According to r²SCAN+rVV10, Ba2OS (space group R-3m) has a density of 5.11 g/cm³, an energy above competing phases of 85 meV/atom and a cohesive energy of 5.15 eV/atom. According to r²SCAN+U, CrTaO4 (space group Cmmm) has a density of 7.57 g/cm³ and an energy above competing phases of 24 meV/atom. According to r2SCAN, Al6O3(PO4)4 (space group C2) has a density of 2.63 g/cm³, an energy above competing phases of 40 meV/atom and a cohesive energy of 5.97 eV/atom. According to r²SCAN+rVV10, Pb3Sn (space group P63/mmc) has a density of 10.44 g/cm³, an energy above competing phases of 64 meV/atom, a cohesive energy of 3.13 eV/atom and a states at Fermi level of 0.51 per eV per atom. At the r2SCAN level, Ti8C4N3 (space group C2/m) shows a density of 5.01 g/cm³, an energy above competing phases of 30 meV/atom, a cohesive energy of 6.87 eV/atom and a states at Fermi level of 0.29 per eV per atom. According to r2SCAN, VFe3 (space group Fm-3m) has a density of 7.50 g/cm³, an energy above competing phases of 12 meV/atom, a cohesive energy of 4.77 eV/atom and a states at Fermi level of 0.49 per eV per atom. At the r²SCAN+rVV10 level, Sr3SnI2 (space group C2/c) shows a density of 4.45 g/cm³, an energy above competing phases of 8 meV/atom and a cohesive energy of 3.39 eV/atom. At the r²SCAN+rVV10 level, TmScRh2Te2 (space group I-42d) shows a density of 8.84 g/cm³ and an energy above competing phases of 4 meV/atom. At the r2SCAN level, Li5HfTa6O12F3 (space group P-6c2) shows a density of 8.62 g/cm³, an energy above competing phases of 167 meV/atom and a cohesive energy of 6.37 eV/atom. According to r²SCAN+rVV10, InCTe (space group P-6m2) has a density of 5.22 g/cm³, an energy above competing phases of 8 meV/atom and a cohesive energy of 4.57 eV/atom. At the r2SCAN level, Mg2ThS4 (space group Imma) shows a density of 4.01 g/cm³ and a cohesive energy of 4.85 eV/atom. At the r2SCAN level, SnTe3O8 (space group Ia-3) shows a density of 5.86 g/cm³, an energy above competing phases of -17 meV/atom and a cohesive energy of 4.01 eV/atom. In experiments on it, the density is 6.04 g/cm³ (cubic, calculated from lattice parameter, X-ray density).